Q: What does r2SCAN+rVV10 give for a freestanding (001)-oriented rutile GeO₂ (P42/mnm) film 13 cation layers thick (bare) (remark: not checked against measurements)?
A: The mean bond length in cation layer 1 (counted from the surface, mean of both faces) is 1.792 Å, the mean bond length in cation layer 2 (counted from the surface, mean of both faces) is 1.934 Å, the mean bond length in cation layer 3 (counted from the surface, mean of both faces) is 1.887 Å, the mean bond length in cation layer 4 (counted from the surface, mean of both faces) is 1.894 Å, the mean bond length in cation layer 5 (counted from the surface, mean of both faces) is 1.885 Å and the mean bond length in cation layer 6 (counted from the surface, mean of both faces) is 1.890 Å.

Q: What does r2SCAN+rVV10 give for a substrate-free Hf₀.₅Zr₀.₅O₂ film 6 cation layers thick, cut parallel to the (100) plane of the antipolar Pbca crystal (indexed on a 10.0 × 5.2 × 5.1 Å cell, Hf and Zr in alternate planes, with 2 × (O replaced by 2 F) on each face per 27 Å² cell) (remark: not checked against measurements)?
A: The mean bond length in cation layer 1 (counted from the surface, mean of both faces) is 2.105 Å, the mean bond length in cation layer 2 (counted from the surface, mean of both faces) is 2.138 Å and the mean bond length in cation layer 3 (counted from the surface, mean of both faces) is 2.139 Å.

Q: What does r2SCAN+rVV10 give for a free-standing (111) film of 5 cation layers cut from cubic P-43m HfO2 (at -3% biaxial strain, bare, held to its symmetry) (remark: not checked against measurements; keeps its phase only while its symmetry is held)?
A: The mean bond length in cation layer 1 (counted from the polarization's positive face) is 2.161 Å, the mean bond length in cation layer 2 (counted from the polarization's positive face) is 2.145 Å, the mean bond length in cation layer 3 (counted from the polarization's positive face) is 2.148 Å, the mean bond length in cation layer 4 (counted from the polarization's positive face) is 2.146 Å and the mean bond length in cation layer 5 (counted from the polarization's positive face) is 2.153 Å.

Q: What does r2SCAN+rVV10 give for a slab model of the tetragonal ZrO₂ (101) surface (P42/nmc, free-standing, 5 cation layers) (indexed on a 3.6 × 3.6 × 5.2 Å cell, with 2 × (O replaced by NH) on each face per 45 Å² cell) (remark: not checked against measurements)?
A: The mean bond length in cation layer 1 (counted from the surface, mean of both faces) is 2.189 Å, the mean bond length in cation layer 2 (counted from the surface, mean of both faces) is 2.163 Å and the mean bond length in cation layer 3 (counted from the surface, mean of both faces) is 2.164 Å.

Q: What does r2SCAN+rVV10 give for a freestanding Al₂O₃ thin film with (001) surfaces and 6 cation layers derived from the bulk θ structure (C2/m) (indexed on a 11.8 × 2.9 × 5.6 Å cell, 2×1 cell, with 1 NH3 taken up on each face per 34 Å² cell) (remark: not checked against measurements)?
A: The mean bond length in cation layer 1 (counted from the surface, mean of both faces) is 1.862 Å, the mean bond length in cation layer 2 (counted from the surface, mean of both faces) is 1.849 Å and the mean bond length in cation layer 3 (counted from the surface, mean of both faces) is 1.850 Å.

Q: What does r2SCAN+rVV10 give for the 9-cation-layer free-standing (210) slab of NaCl-type MgO (Fm-3m) (bare) (remark: not checked against measurements)?
A: The mean bond length in cation layer 1 (counted from the surface, mean of both faces) is 2.031 Å, the mean bond length in cation layer 2 (counted from the surface, mean of both faces) is 2.044 Å, the mean bond length in cation layer 3 (counted from the surface, mean of both faces) is 2.094 Å, the mean bond length in cation layer 4 (counted from the surface, mean of both faces) is 2.082 Å and the mean bond length in cation layer 5 (counted from the surface, mean of both faces) is 2.110 Å.

Q: What does r2SCAN+rVV10 give for brookite TiO₂(001) (Pbca, free-standing slab, 5 cation layers) (indexed on a 9.2 × 5.4 × 5.1 Å cell, bare) (remark: not checked against measurements)?
A: The mean bond length in cation layer 1 (counted from the surface, mean of both faces) is 1.836 Å, the mean bond length in cation layer 2 (counted from the surface, mean of both faces) is 1.915 Å and the mean bond length in cation layer 3 (counted from the surface, mean of both faces) is 1.941 Å.

Q: What does r2SCAN+rVV10 give for an isolated slab of 5 cation layers cleaved from bulk Fm-3m fluorite CeO₂ parallel to (111) (with 7 H2O taken up on each face per 51 Å² cell) (remark: not checked against measurements)?
A: The mean bond length in cation layer 1 (counted from the surface, mean of both faces) is 2.330 Å, the mean bond length in cation layer 2 (counted from the surface, mean of both faces) is 2.349 Å and the mean bond length in cation layer 3 (counted from the surface, mean of both faces) is 2.350 Å.

Task: estimate the r2SCAN+rVV10 result for a freestanding Ga₂O₃ membrane with (-201) faces and 6 cation layers, taken from the β polymorph (C2/m) (indexed on a 12.2 × 3.0 × 5.8 Å cell, 2×1 cell, with 2 HCl taken up on each face per 45 Å² cell) (remark: not checked against measurements).
Answer: mean bond length in cation layer 1 (counted from the surface, mean of both faces) 1.972 Å, mean bond length in cation layer 2 (counted from the surface, mean of both faces) 1.923 Å and mean bond length in cation layer 3 (counted from the surface, mean of both faces) 1.932 Å

Task: estimate the r2SCAN+rVV10 result for a free-standing (110) film of 5 cation layers cut from zinc blende (F-43m) GaN (indexed on a 4.5 × 4.5 × 4.5 Å cell, bare) (remark: not checked against measurements).
Answer: mean bond length in cation layer 1 (counted from the surface, mean of both faces) 1.869 Å, mean bond length in cation layer 2 (counted from the surface, mean of both faces) 1.949 Å and mean bond length in cation layer 3 (counted from the surface, mean of both faces) 1.961 Å